According to r²SCAN+rVV10, Pb<sub>2</sub>O<sub>3</sub>(10-2) (P2<sub>1</sub>/c) with a HfB<sub>2</sub>(11-20) (P6/mmm) overlayer (remark: this method failed a lab check: work of separation) has a work of separation per unit area of 4.54 J/m2.

At the r²SCAN+rVV10 level, GaP(100) (F-43m) with an AlInAs<sub>2</sub>(001) (P-4m2) [zincblende (100)] overlayer shows a work of separation per unit area of 0.90 J/m2, a shortest nearest-neighbour distance across the interface of 2.40 Å and an interface dipole potential of -0.24 eV.